When Sn8SSe3Te4 (C2/m) is calculated with PET-MAD-S 1.6 (machine-learned potential) (remark: without LO-TO splitting), the ω_max(Γ) is 130 cm-1.

When In2Hf2O7 (C2/m) is calculated with PBEsol (remark: without LO-TO splitting), the ω_max(Γ) is 910 cm-1.

We ran PBEsol on TlReS4 (I41/amd) and found that its calculated band-gap energy is 0.74 eV.

When Ga3PAs2 (Imm2, #44) (-2.25% uniaxial strain along [001]) is calculated with GFN1-xTB (tight binding) (remark: without LO-TO splitting), the ω_max(Γ) is 312 cm-1.